H diffusion along the Σ3 (112)[1-10] symmetric tilt grain boundary in fcc Al
functional: PBEsol
remark: the same calculation in r2SCAN missed its lab check
energy of the substitutional H above the most stable state of H there: 0.42 eV
energy of the interstitial H above the most stable state of H there: 0.00 eV